Simulation summary

La2SiO5(010) on top of CaZnF4(101)
functional: r2SCAN+rVV10 with HSE06 band edges
valence offset (film less substrate): 2.51 eV
conduction offset (film less substrate): 0.93 eV

tetragonal GeO2(101)/PrNbO4(110)
functional: r2SCAN+rVV10
work of separation: 1.17 J/m²
shortest distance across: 1.85 Å
interface dipole: 2.61 eV

Fm-3m Rh(110) on Pm-3m LaAlO3(110)
functional: r2SCAN+rVV10
shortest distance across: 1.99 Å
interface dipole: 0.03 eV

monolayer GeS on Ti(0001)
functional: r2SCAN+rVV10 with HSE06 band edges
remark: the sheet didn't stay whole; this method failed a lab check: a barrier's change between two contacts, against spectra
electron barrier: 1.391 eV
hole barrier: 1.009 eV

interface between Nb3Be and amorphous Al2O3
functional: r2SCAN meta-GGA
remark: a learned potential made the glass
work function of the parted electrode: 3.836 eV
unrelaxed work of separation: 2.826 J/m²

t-HfO2(101)/Cu3AsS4(010)
functional: r2SCAN+rVV10
work of separation: 0.82 J/m²
shortest distance across: 2.00 Å
interface dipole: -0.26 eV

BaGeO3(001) on top of MgGeAs2(001)
functional: r2SCAN+rVV10 with HSE06 band edges
valence offset (film less substrate): -3.54 eV
conduction offset (film less substrate): 0.45 eV

interface of In0.5625Al0.4375As with Al0.375Ga0.625As0.5625Sb0.4375, coherently strained to (001)-oriented InP
functional: HSE06 with spin–orbit coupling
electron barrier from the first layer into the second: 0.357 eV
hole barrier from the first layer into the second: -0.434 eV
calculated first layer's gap: 1.293 eV
calculated second layer's gap: 1.216 eV